Calculated properties

Compound	Space group	Case	Theory	Remark	Result
WGe2N4 homobilayer, layers parallel, in the stacking midway between AbBcBbA BcCaCcB and AbBcBbA CaAbAaC	-	site order: bottom to top, uppercase = anion	rev-vdW-DF2	not checked against measurements	energy relative to AbBcBbA BcCaCcB stacking 14.29 meV per unit cell; interlayer spacing d (between the facing atomic planes) 2.992 angstrom
gas-phase oxidative addition NbCp(CO)3 + CH4 → NbH(CH3)Cp(CO)3	-	-	transition-state theory with Eckart tunneling on PW6B95-D3(BJ)//ωB97X-D3(BJ)	the same calculation in ωB97M-V missed its lab check on rates; part of the path wasn't followed, so the barrier may be higher; may be far slower at low pressure	decadic logarithm of the reaction rate constant in cm³ per molecule per second at 100 °C in the high-pressure limit -22.5; decadic logarithm of the reaction rate constant in cm³ per molecule per second at 200 °C in the high-pressure limit -20.5; decadic logarithm of the reaction rate constant in cm³ per molecule per second at 300 °C in the high-pressure limit -19.1; decadic logarithm of the reaction rate constant in cm³ per molecule per second at 400 °C in the high-pressure limit -18.1
Mg_6 cluster on 1L-MoTe2	-	unreacted adsorbed state	r²SCAN+rVV10	this method missed its lab check	relative energy of the upright or heaped isomer with respect to the flat-lying isomer 0.00 eV
bare W(110)	-	band of the C-H stretch of CH bonded to two C and three W (one mode per cell) at the reacting site after the step RuCp2 → Ru(C5H5)* + C5H5*, 1.1 nm² cell	r²SCAN+rVV10	the product may have lower forms	mean bond length ⟨r⟩ of the stretching bonds 1.109 angstrom; Cartesian harmonic force constant k coupling the two atoms along their bond 26.8 eV/Å²
HfSiO4	I41/amd	W on Si's site, in the growth that favours it most, with chemical potentials relative to the elements of -0.04 eV for W and -3.03 eV for Si	r²SCAN with HSE06 band edges	an unsure finite-size correction; not checked against measurements	formation energy E_f of the defect with charge -4 for a Fermi level at the top of the valence band 27.10 eV
pseudomorphic Al0.25Ga0.75N on GaN(0001)	-	N atom (bonded to 3 Ga at 1.86 to 2.02 Å and 1 Al at 1.91 Å; 3.2 Å from the defect's centre; 1.7 Å into the Al0.25Ga0.75N from the interface at the N face (000-1) of GaN) at an N vacancy (charge +3; 1.6 Å into the Al0.25Ga0.75N from the interface at the N face (000-1) of GaN) in a stack	r²SCAN ΔSCF on HSE06 geometries	atoms' shifts narrowly missed their lab check; one small model of the interface; the alloy is an ordered stand-in; includes this model's interface dipole	N 1s XPS peak shift towards higher binding energy from the mean peak position inside defect-free GaN 1.13 eV
tungsten sulfide (WS2)	-	lattice W atom given an initial recoil energy, 2H, atom with 6 S neighbours, 150-atom supercell, 0 K, lattice constants from r2SCAN+rVV10, PKA direction ≈3° from [10-10], 65° from the direction to a bonded neighbour, path passing 1.4 Å from the W atom 2.8 Å along it, one MD run with a 35.7 eV PKA	r²SCAN molecular dynamics	-	time to peak potential energy 165.3 fs; PKA displacement at the potential energy maximum 2.91 angstrom; minimum S–S distance reached in the cell 1.98 angstrom; minimum S–W pair separation r_min attained in the simulation box 2.01 angstrom; minimum W–W distance reached in the cell 1.97 angstrom
RuCp2 adsorbed on Ru(10-15) precovered with 1.8 (Cp) per nm²	-	1.69 nm² cell	RPBE//rev-vdW-DF2	the same calculation in rev-vdW-DF2 missed its lab check on clean surfaces; an adsorbate's ring lies on the surface, and has nearly left its metal	E_ads (negative if bound) 0.65 eV
a free-standing (010) film of 6 cation layers cut from polar orthorhombic (Pca21) Hf0.5Zr0.5O2	-	polar axis c, Hf and Zr in alternate planes, with 2 HCl taken up on each face per 27 Å² cell	r²SCAN on r²SCAN+rVV10 geometries	not checked against measurements; the bare film is only metastable	average adsorption energy E_ads per HCl molecule, referenced to the clean slab (negative if favourable) -1.835 eV
amorphous Ga-Zn-O with Ga:Zn = 1:1	-	O atom (bonded to 1 Ga and 3 Zn; 2.83 Å from the defect) at an O vacancy holding two H (charge +2; as one H on metal and a hydroxyl; the missing O was bonded to 2 Ga and 1 Zn; nearest metals Ga at 1.5 Å, Zn at 2.4 Å, Ga at 2.5 Å, Zn at 3.1 Å and Zn at 3.3 Å)	LAK on r²SCAN geometries	such values missed their lab check; a learned potential made the glass; the sign means little, as η is near 1	C_Q (e²qQ/h) of ¹⁷O -2.00 MHz
reaction Co(iPr-amd)2* → Co(CH3CH(CH3)NC(CH3)NC(CH3)CH3)(iPr-amd)* + H* on Co/Si-terminated CoSi(100) precovered with 1.9 N(CH3)2 per nm²	-	1.56 nm² cell, iPr-amd: N,N'-diisopropylacetamidinate	harmonic transition-state theory on RPBE//rev-vdW-DF2	the barrier may be far too high, as the path may not begin at the reactant's lowest pose; may be too fast, as any rise to the separated fragments isn't counted; may be bound too weakly, as this method favours another spin	log10 of the probability of reaction per impinging gas molecule at 300 °C, provided the layer does not block it -53.8
SiH4 adsorbed on Si-terminated CoSi2(111) precovered with 3.4 (EtCp) per nm²	-	A = 1.49 nm²	rev-vdW-DF2	this method missed its lab check on clean surfaces; the layer has a lower arrangement that the search missed; the clean surface's cell may differ in width	E_ads − E_ads(clean surface), positive if weaker -0.04 eV
gaseous ZrCl3(NiPr2)	-	name: trichloro(diisopropylamido)zirconium	ωB97X-D3(BJ)	-	zero-point energy correction 5.444 eV
amorphous InGaZnO_x (In/Ga/Zn molar ratio 2/3/1)	-	In atom (bonded to 5 O; 3.84 Å from the defect) at interstitial H (charge -1; as H on metal; nearest metals Ga at 1.5 Å, Ga at 2.4 Å, Ga at 2.8 Å, Ga at 3.1 Å and Ga at 3.3 Å)	r2SCAN	not checked against measurements; a learned potential made the glass; usually not the lowest form at this charge; includes a lasting rearrangement of the glass; without the cell's charged background, about 0.2 eV higher per unit of positive charge; with the core hole its sign may differ	In 1s XPS binding energy shift (initial-state approximation) referenced to the mean of all In sites in the defect-free film 0.36 eV; ΔEB(In 1s, initial state) with respect to the same site in the defect-free cell 0.08 eV
initially bare rutile SnO2(110), after adsorbing 14.0 H per nm²	-	1.29 nm² cell	HSE06//r²SCAN+rVV10	a rebuilt layer, which a real surface needn't reach; electrons probably enter the slab's conduction band, so it's sensitive to the cell and method; sensitive to the slab's thickness	change in the vacuum level from the unmodified surface, with potentials aligned deep in the slab -2.12 eV
intermetallic Mo3Al	Pm-3n, No. 223	Mn diffusion via vacancies, on the Mo sublattice, in a pair with one Mo vacancy	PBEsol on r²SCAN geometries	not checked against measurements	solute–vacancy binding energy (positive = attractive) -0.03 eV
bare α-Al2O3(1-102)	-	C atom (bonded to 3 H and C) of intact adsorbed EtOH, coverage 0.82 per nm²	r²SCAN+rVV10	-	minimum C–H bond length 1.09 angstrom; longest C-H bond distance 1.10 angstrom; carbon–carbon bond length 1.51 angstrom; vertical distance above the highest heavy atom of the adsorbate-free surface 2.3 angstrom
added bromine atom in amorphous MoN	-	mean of the model structures	r²SCAN on a learned potential's geometries	a learned potential made the glass; too high, as those sites weren't relaxed in DFT	median of the other sites' energies referenced to the most stable site 5.46 eV
(01-12) surface of α-AlF3 at its hexacoordinate site	-	reaction Al* + F* + SiI4(g) → AlI* + SiFI3(g) at a top Al atom (originally bonded to 6 F), cell area 1.92 nm²	ωB97M-V//r²SCAN+rVV10	not checked against measurements	ΔE_rxn for the ligand-uptake step -0.12 eV
Re	P63/mmc	free-standing 0.45 nm thick (0001) film, 2 atomic layers	r2SCAN	not checked against measurements	energy ΔE above the bulk crystalline phase (T = 0 K) 1.119 eV per atom; excess energy per unit nominal surface area at 0 K 2.72 J/m2
α-quartz SiO2	-	Sc replacing Si	r2SCAN	-	scandium Bader net charge at a total defect charge of +3 2.15 e
zinc-blende GaP	F-43m	Hg on Ga's site, in its lowest form at each charge	HSE06	not checked against measurements	ε(0/-1) − E_VBM at ΔV/V = -1.5% (hydrostatic) 0.137 eV; ε(0/-1) − E_VBM at ΔV/V = +1.5% (hydrostatic) 0.140 eV; charge transition level ε(0/-1) relative to the VBM at -2% biaxial strain in the (001) plane, most favorable defect orientation 0.122 eV; charge transition level ε(0/-1) relative to the VBM at +2% biaxial strain in the (001) plane, most favorable defect orientation 0.084 eV; Fermi level above EV at which the stable charge state changes between 0 and -1, for the lowest-energy defect orientation at -1% strain under uniaxial stress along [110] 0.122 eV; Fermi level above EV at which the stable charge state changes between 0 and -1, for the lowest-energy defect orientation at +1% strain under uniaxial stress along [110] 0.127 eV
ordered PbZr0.5Ti0.5O3	R3m, No. 160	Fe at an interstitial site, μi = μi(pure element) for every species	rev-vdW-DF2 with HSE06 band edges	a lower state may be missing; not checked against measurements	formation energy (EF = Eg/2) 1.32 eV; q minimizing the formation energy E_f(q) at EF = Eg/2 above the VBM 2 e
amorphous In-Zn-O with In:Zn = 1:3	-	Zn atom (bonded to 4 O; 2.53 Å from the defect) at an O vacancy with one H 3.4 Å away (charge -1; as H on metal; the missing O was bonded to 4 Zn; the metals nearest to the vacant site are In at 1.8 Å, Zn at 1.9 Å, Zn at 1.9 Å, Zn at 2.7 Å and Zn at 3.1 Å)	HSE06 on r²SCAN geometries	such values missed their lab check; a learned potential made the glass; it may ionize in a larger cell; metals trap two of the electrons, and in HSE06 such forms are almost never as stable as charge +1	⁶⁷Zn quadrupolar coupling constant C_Q 33.6 MHz